Compound  System  Method  Remark  Result
amorphous In-Zn oxide (In:Zn = 2:1)  O atom (neighbours In at 2.07 Å (which has 6 O), In at 2.14 Å (5 O), In at 2.23 Å (6 O), In at 2.33 Å (6 O)), defect-free, quenched sample 6, 1 eV broadening, energy scale calibrated to ZnO's measured peak  r²SCAN with half a core hole  not checked against measurements; a learned potential made the glass  cross section at the 1st of 2 maxima in the O K-edge NEXAFS spectrum 1.13 Mb; O K-edge absorption cross section at the 2nd of 2 peaks 1.04 Mb
amorphous In-Ga-Zn oxide (In:Ga:Zn = 2:1:3)  O atom (neighbours Zn at 1.87 Å (which has 3 O), Zn at 1.98 Å (4 O), Zn at 2.04 Å (4 O), Zn at 2.07 Å (5 O); 2.93 Å from the defect) at an O vacancy (charge +2; the missing O was bonded to 2 Ga and 1 Zn; nearest metals Ga at 1.4 Å, Zn at 2.2 Å, Ga at 2.5 Å, Zn at 2.7 Å and Zn at 2.8 Å), 1 eV broadening, energy scale calibrated to ZnO's measured peak  r²SCAN with a full core hole  not checked against measurements; a learned potential made the glass; includes a lasting rearrangement of the glass  cross section at the 1st of 3 maxima in the O K-edge NEXAFS spectrum 1.01 Mb; O K-edge absorption cross section at the 2nd of 3 peaks 1.09 Mb; O K-edge NEXAFS cross section at the 3rd of 3 maxima 0.51 Mb
amorphous In-Ga mixed oxide with a molar In-to-Ga ratio of 1:5  O atom (neighbours Ga at 1.86 Å (which has 4 O), Ga at 1.87 Å (4 O), Ga at 2.13 Å (5 O)), defect-free, quenched sample 3, 1 eV broadening, energy scale calibrated to ZnO's measured peak  r²SCAN with a full core hole  not checked against measurements; a learned potential made the glass  cross section at the 1st of 4 maxima in the O K-edge NEXAFS spectrum 1.13 Mb; O K-edge absorption cross section at the 2nd of 4 peaks 0.84 Mb; O K-edge NEXAFS cross section at the 3rd of 4 maxima 0.75 Mb; O K-edge NEXAFS peak height (absolute cross section, 4th of 4 peaks) 0.72 Mb
amorphous In-Ga mixed oxide with a molar In-to-Ga ratio of 1:2  O atom (neighbours Ga at 1.84 Å (which has 4 O), Ga at 1.90 Å (4 O), Ga at 1.93 Å (4 O); 3.87 Å from the defect) at an O vacancy (charge +2; the missing O was bonded to 2 In and 1 Ga; nearest metals Ga at 2.2 Å, In at 2.5 Å, Ga at 2.5 Å, In at 2.9 Å and In at 3.5 Å), 1 eV broadening, energy scale calibrated to ZnO's measured peak  LAK with a full core hole on r²SCAN geometries  not checked against measurements; a learned potential made the glass  cross section at the 1st of 2 maxima in the O K-edge NEXAFS spectrum 1.43 Mb; O K-edge absorption cross section at the 2nd of 2 peaks 0.87 Mb
amorphous In-Ga-Zn oxide (In:Ga:Zn = 1:1:2)  O atom (neighbours Ga at 1.87 Å (which has 4 O), In at 2.09 Å (5 O), In at 2.21 Å (7 O), Zn at 2.44 Å (5 O)), defect-free, quenched sample 5, 1 eV broadening, energy scale calibrated to ZnO's measured peak  r²SCAN with half a core hole  not checked against measurements; a learned potential made the glass  cross section at the 1st of 2 maxima in the O K-edge NEXAFS spectrum 0.61 Mb; O K-edge absorption cross section at the 2nd of 2 peaks 1.30 Mb
amorphous In-Zn oxide (In:Zn = 1:5)  O atom (neighbours Zn at 1.94 Å (which has 4 O), Zn at 1.95 Å (4 O), In at 2.11 Å (5 O); 3.9 Å from the defect) at an O vacancy (charge 0; the missing O was bonded to 1 In and 3 Zn; nearest metals Zn at 1.6 Å, Zn at 2.1 Å, Zn at 2.3 Å, In at 2.6 Å and Zn at 3.3 Å), 1 eV broadening, energy scale calibrated to ZnO's measured peak  r²SCAN with a full core hole  not checked against measurements; a learned potential made the glass  cross section at the 1st of 3 maxima in the O K-edge NEXAFS spectrum 0.85 Mb; O K-edge absorption cross section at the 2nd of 3 peaks 0.83 Mb; O K-edge NEXAFS cross section at the 3rd of 3 maxima 0.37 Mb
melt-quenched amorphous InGaZnO4 (quench rate 3 K/ps)  O atom (neighbours Zn at 1.94 Å (which has 4 O), Zn at 2.03 Å (4 O), Zn at 2.11 Å (4 O), In at 2.13 Å (6 O); 3.46 Å from the defect) at an O vacancy (charge +2; the missing O was bonded to 2 In and 2 Zn; nearest metals Zn at 2.1 Å, In at 2.2 Å, In at 2.3 Å, Zn at 2.5 Å and Ga at 2.7 Å), 1 eV broadening, energy scale calibrated to ZnO's measured peak  r²SCAN with a full core hole  not checked against measurements; a learned potential made the glass; includes a lasting rearrangement of the glass  cross section at the 1st of 3 maxima in the O K-edge NEXAFS spectrum 1.11 Mb; O K-edge absorption cross section at the 2nd of 3 peaks 0.86 Mb; O K-edge NEXAFS cross section at the 3rd of 3 maxima 0.42 Mb
amorphous In-Ga mixed oxide with a molar In-to-Ga ratio of 1:1  O atom (neighbours In at 2.02 Å (which has 5 O), In at 2.08 Å (6 O), In at 2.09 Å (5 O)), defect-free, quenched sample 6, 1 eV broadening, energy scale calibrated to ZnO's measured peak  r²SCAN with a full core hole  not checked against measurements; a learned potential made the glass  cross section at the 1st of 4 maxima in the O K-edge NEXAFS spectrum 1.19 Mb; O K-edge absorption cross section at the 2nd of 4 peaks 0.64 Mb; O K-edge NEXAFS cross section at the 3rd of 4 maxima 0.81 Mb; O K-edge NEXAFS peak height (absolute cross section, 4th of 4 peaks) 0.43 Mb
amorphous Ga-Zn mixed oxide with a molar Ga-to-Zn ratio of 2:1  O atom (neighbours Ga at 1.90 Å (which has 5 O), Zn at 1.90 Å (4 O), Zn at 1.95 Å (4 O)), defect-free, quenched sample 2, 1 eV broadening, energy scale calibrated to ZnO's measured peak  LAK with a full core hole on r²SCAN geometries  not checked against measurements; a learned potential made the glass  cross section at the 1st of 3 maxima in the O K-edge NEXAFS spectrum 1.04 Mb; O K-edge absorption cross section at the 2nd of 3 peaks 0.78 Mb; O K-edge NEXAFS cross section at the 3rd of 3 maxima 0.37 Mb
amorphous Ga-Zn mixed oxide with a molar Ga-to-Zn ratio of 1:1  O atom (neighbours Ga at 1.91 Å (which has 5 O), Zn at 1.98 Å (4 O), Zn at 2.00 Å (5 O), Zn at 2.02 Å (4 O)), defect-free, quenched sample 8, 1 eV broadening, energy scale calibrated to ZnO's measured peak  r²SCAN with half a core hole  not checked against measurements; a learned potential made the glass  cross section at the 1st of 2 maxima in the O K-edge NEXAFS spectrum 1.09 Mb; O K-edge absorption cross section at the 2nd of 2 peaks 0.79 Mb
amorphous In-Ga-Zn oxide (In:Ga:Zn = 3:1:1)  O atom (of a hydroxyl; neighbours Ga at 1.99 Å (which has 6 O), In at 2.21 Å (5 O), In at 2.51 Å (6 O); H at 0.982 Å; 0.98 Å from the defect) at interstitial H (charge +1; as a hydroxyl; nearest metals Ga at 2.4 Å, In at 2.6 Å, In at 2.7 Å, Zn at 2.8 Å and In at 3.0 Å), 1 eV broadening, energy scale calibrated to ZnO's measured peak  LAK with a full core hole on r²SCAN geometries  not checked against measurements; a learned potential made the glass  cross section at the 1st of 2 maxima in the O K-edge NEXAFS spectrum 1.32 Mb; O K-edge absorption cross section at the 2nd of 2 peaks 0.94 Mb
amorphous Ga-Zn mixed oxide with a molar Ga-to-Zn ratio of 1:2  O atom (of a hydroxyl; neighbours Zn at 1.99 Å (which has 4 O), Zn at 2.01 Å (4 O), Zn at 2.03 Å (5 O); H at 0.985 Å; 0.99 Å from the defect) at interstitial H (charge +1; as a hydroxyl; nearest metals Zn at 2.4 Å, Zn at 2.4 Å, Zn at 2.4 Å, Ga at 2.6 Å and Zn at 2.8 Å), 1 eV broadening, energy scale calibrated to ZnO's measured peak  r²SCAN with a full core hole  not checked against measurements; a learned potential made the glass; includes a lasting rearrangement of the glass  cross section at the 1st of 2 maxima in the O K-edge NEXAFS spectrum 1.23 Mb; O K-edge absorption cross section at the 2nd of 2 peaks 0.70 Mb
amorphous In-Zn mixed oxide with a molar In-to-Zn ratio of 1:3  O atom (neighbours Zn at 1.94 Å (which has 4 O), Zn at 1.99 Å (4 O), Zn at 2.06 Å (4 O), Zn at 2.07 Å (4 O); 3.94 Å from the defect) at an O vacancy (charge 0; the missing O was bonded to 4 Zn; nearest metals Zn at 1.2 Å, Zn at 1.5 Å, Zn at 2.6 Å, Zn at 3.0 Å and Zn at 3.0 Å), 1 eV broadening, energy scale calibrated to ZnO's measured peak  r²SCAN with a full core hole  not checked against measurements; a learned potential made the glass; it may ionize in a larger cell; includes a lasting rearrangement of the glass  cross section at the 1st of 3 maxima in the O K-edge NEXAFS spectrum 0.95 Mb; O K-edge absorption cross section at the 2nd of 3 peaks 0.58 Mb; O K-edge NEXAFS cross section at the 3rd of 3 maxima 0.41 Mb
amorphous Ga-Zn mixed oxide with a molar Ga-to-Zn ratio of 5:1  O atom (neighbours Ga at 1.83 Å (which has 4 O), Ga at 1.85 Å (4 O), Zn at 2.04 Å (4 O)), defect-free, quenched sample 2, 1 eV broadening, energy scale calibrated to ZnO's measured peak  r²SCAN with half a core hole  not checked against measurements; a learned potential made the glass  cross section at the 1st of 3 maxima in the O K-edge NEXAFS spectrum 1.24 Mb; O K-edge absorption cross section at the 2nd of 3 peaks 0.74 Mb; O K-edge NEXAFS cross section at the 3rd of 3 maxima 0.62 Mb
amorphous indium gallium zinc oxide with an atomic ratio of In:Ga:Zn = 3:1:2  O atom (neighbours Zn at 1.95 Å (which has 4 O), In at 2.10 Å (5 O), In at 2.17 Å (5 O), Zn at 2.21 Å (5 O)), defect-free, quenched sample 6, 1 eV broadening, energy scale calibrated to ZnO's measured peak  LAK with a full core hole on r²SCAN geometries  not checked against measurements; a learned potential made the glass  cross section at the 1st of 3 maxima in the O K-edge NEXAFS spectrum 1.07 Mb; O K-edge absorption cross section at the 2nd of 3 peaks 0.50 Mb; O K-edge NEXAFS cross section at the 3rd of 3 maxima 0.45 Mb
amorphous Ga-Zn mixed oxide with a molar Ga-to-Zn ratio of 1:5  O atom (neighbours Ga at 1.81 Å (which has 4 O), Zn at 1.95 Å (4 O), Zn at 1.95 Å (4 O); 3.22 Å from the defect) at an O vacancy (charge 0; the missing O was bonded to 1 Ga and 3 Zn; nearest metals Zn at 1.4 Å, Zn at 1.8 Å, Zn at 1.9 Å, Ga at 3.0 Å and Zn at 3.4 Å), 1 eV broadening, energy scale calibrated to ZnO's measured peak  r²SCAN with half a core hole  not checked against measurements; a learned potential made the glass; includes a lasting rearrangement of the glass  cross section at the 1st of 3 maxima in the O K-edge NEXAFS spectrum 1.02 Mb; O K-edge absorption cross section at the 2nd of 3 peaks 1.06 Mb; O K-edge NEXAFS cross section at the 3rd of 3 maxima 0.51 Mb
amorphous indium gallium zinc oxide with an atomic ratio of In:Ga:Zn = 1:3:2  O atom (neighbours Ga at 1.89 Å (which has 5 O), Ga at 1.90 Å (4 O), Zn at 1.95 Å (4 O), Zn at 2.32 Å (5 O)), defect-free, quenched sample 6, 1 eV broadening, energy scale calibrated to ZnO's measured peak  LAK with a full core hole on r²SCAN geometries  not checked against measurements; a learned potential made the glass  peak photoabsorption cross section in the single-peaked O K-edge spectrum 1.18 Mb
amorphous indium gallium zinc oxide with an atomic ratio of In:Ga:Zn = 1:4:1  O atom (neighbours Ga at 1.82 Å (which has 4 O), Zn at 2.00 Å (4 O), In at 2.18 Å (6 O)), defect-free, quenched sample 5, 1 eV broadening, energy scale calibrated to ZnO's measured peak  r²SCAN with a full core hole  not checked against measurements; a learned potential made the glass  cross section at the 1st of 3 maxima in the O K-edge NEXAFS spectrum 0.97 Mb; O K-edge absorption cross section at the 2nd of 3 peaks 1.00 Mb; O K-edge NEXAFS cross section at the 3rd of 3 maxima 0.46 Mb
Ga2O3 in the amorphous state  O atom (neighbours Ga at 1.76 Å (which has 4 O), Ga at 1.78 Å (4 O)), defect-free, quenched sample 5, 1 eV broadening, energy scale calibrated to ZnO's measured peak  r²SCAN with half a core hole  not checked against measurements; a learned potential made the glass  cross section at the 1st of 2 maxima in the O K-edge NEXAFS spectrum 1.14 Mb; O K-edge absorption cross section at the 2nd of 2 peaks 0.62 Mb
amorphous In-Zn mixed oxide with a molar In-to-Zn ratio of 5:1  O atom (neighbours Zn at 1.99 Å (which has 4 O), In at 2.11 Å (6 O), In at 2.12 Å (5 O); 3.23 Å from the defect) at an O vacancy (charge 0; the missing O was bonded to 3 In and 1 Zn; nearest metals In at 2.0 Å, In at 2.2 Å, In at 2.5 Å, Zn at 3.3 Å and In at 3.5 Å), 1 eV broadening, energy scale calibrated to ZnO's measured peak  r²SCAN with half a core hole  not checked against measurements; a learned potential made the glass; it may ionize in a larger cell  cross section at the 1st of 4 maxima in the O K-edge NEXAFS spectrum 1.22 Mb; O K-edge absorption cross section at the 2nd of 4 peaks 0.76 Mb; O K-edge NEXAFS cross section at the 3rd of 4 maxima 0.70 Mb; O K-edge NEXAFS peak height (absolute cross section, 4th of 4 peaks) 0.52 Mb
amorphous indium gallium zinc oxide with an atomic ratio of In:Ga:Zn = 3:2:1  O atom (neighbours Ga at 1.82 Å (which has 4 O), In at 2.15 Å (6 O), In at 2.35 Å (6 O), In at 2.52 Å (7 O)), defect-free, quenched sample 4, 1 eV broadening, energy scale calibrated to ZnO's measured peak  LAK with a full core hole on r²SCAN geometries  not checked against measurements; a learned potential made the glass  cross section at the 1st of 3 maxima in the O K-edge NEXAFS spectrum 1.17 Mb; O K-edge absorption cross section at the 2nd of 3 peaks 0.62 Mb; O K-edge NEXAFS cross section at the 3rd of 3 maxima 0.53 Mb
amorphous indium gallium zinc oxide with an atomic ratio of In:Ga:Zn = 1:2:1  O atom (neighbours Ga at 1.83 Å (which has 4 O), Ga at 1.95 Å (6 O), Zn at 1.98 Å (5 O)), defect-free, quenched sample 8, 1 eV broadening, energy scale calibrated to ZnO's measured peak  r²SCAN with a full core hole  not checked against measurements; a learned potential made the glass  cross section at the 1st of 3 maxima in the O K-edge NEXAFS spectrum 1.14 Mb; O K-edge absorption cross section at the 2nd of 3 peaks 0.78 Mb; O K-edge NEXAFS cross section at the 3rd of 3 maxima 0.42 Mb
amorphous In-Ga-Zn oxide (In:Ga:Zn = 2:3:1)  O atom (neighbours Ga at 1.91 Å (which has 4 O), Zn at 2.08 Å (4 O), In at 2.25 Å (5 O), In at 2.31 Å (5 O); 2.26 Å from the defect) at an O vacancy (charge +2; the missing O was bonded to 1 In and 2 Ga; nearest metals In at 2.2 Å, Ga at 2.2 Å, Ga at 2.3 Å, In at 3.4 Å and Zn at 3.4 Å), 1 eV broadening, energy scale calibrated to ZnO's measured peak  r²SCAN with a full core hole  not checked against measurements; a learned potential made the glass  cross section at the 1st of 2 maxima in the O K-edge NEXAFS spectrum 1.00 Mb; O K-edge absorption cross section at the 2nd of 2 peaks 0.78 Mb
amorphous indium gallium zinc oxide with an atomic ratio of In:Ga:Zn = 5:1:6  O atom (of a hydroxyl; neighbours In at 2.18 Å (which has 5 O), In at 2.22 Å (6 O), In at 2.55 Å (6 O); H at 0.971 Å; 0.97 Å from the defect) at interstitial H (charge +1; as a hydroxyl; nearest metals In at 2.6 Å, In at 2.7 Å, In at 2.7 Å, Zn at 2.9 Å and Ga at 2.9 Å), 1 eV broadening, energy scale calibrated to ZnO's measured peak  LAK with a full core hole on r²SCAN geometries  not checked against measurements; a learned potential made the glass; includes a lasting rearrangement of the glass  cross section at the 1st of 3 maxima in the O K-edge NEXAFS spectrum 1.49 Mb; O K-edge absorption cross section at the 2nd of 3 peaks 0.71 Mb; O K-edge NEXAFS cross section at the 3rd of 3 maxima 0.73 Mb
amorphous In2O3  O atom (of a hydroxyl; neighbours In at 2.10 Å (which has 6 O), In at 2.27 Å (6 O), In at 2.48 Å (7 O); H at 0.973 Å; 0.97 Å from the defect) at interstitial H (charge +1; as a hydroxyl; nearest metals In at 2.4 Å, In at 2.4 Å, In at 2.5 Å, In at 2.7 Å and In at 3.5 Å), 1 eV broadening, energy scale calibrated to ZnO's measured peak  r²SCAN with half a core hole  not checked against measurements; a learned potential made the glass; the structure isn't a minimum in HSE06  cross section at the 1st of 2 maxima in the O K-edge NEXAFS spectrum 1.09 Mb; O K-edge absorption cross section at the 2nd of 2 peaks 1.22 Mb
amorphous In-Zn oxide (In:Zn = 1:2)  O atom (neighbours Zn at 1.96 Å (which has 4 O), Zn at 2.09 Å (4 O), In at 2.19 Å (6 O), In at 2.21 Å (6 O)), defect-free, quenched sample 3, 1 eV broadening, energy scale calibrated to ZnO's measured peak  LAK with a full core hole on r²SCAN geometries  not checked against measurements; a learned potential made the glass  cross section at the 1st of 2 maxima in the O K-edge NEXAFS spectrum 1.19 Mb; O K-edge absorption cross section at the 2nd of 2 peaks 0.62 Mb
amorphous indium gallium zinc oxide with an atomic ratio of In:Ga:Zn = 1:3:6  O atom (neighbours Zn at 1.97 Å (which has 4 O), Zn at 1.97 Å (4 O), In at 2.20 Å (6 O), In at 2.37 Å (6 O)), defect-free, quenched sample 6, 1 eV broadening, energy scale calibrated to ZnO's measured peak  r²SCAN with a full core hole  not checked against measurements; a learned potential made the glass  cross section at the 1st of 2 maxima in the O K-edge NEXAFS spectrum 1.31 Mb; O K-edge absorption cross section at the 2nd of 2 peaks 0.79 Mb
amorphous In-Ga mixed oxide with a molar In-to-Ga ratio of 2:1  O atom (neighbours In at 2.00 Å (which has 5 O), In at 2.09 Å (5 O), In at 2.13 Å (6 O)), defect-free, quenched sample 7, 1 eV broadening, energy scale calibrated to ZnO's measured peak  r²SCAN with a full core hole  not checked against measurements; a learned potential made the glass  cross section at the 1st of 2 maxima in the O K-edge NEXAFS spectrum 0.95 Mb; O K-edge absorption cross section at the 2nd of 2 peaks 0.75 Mb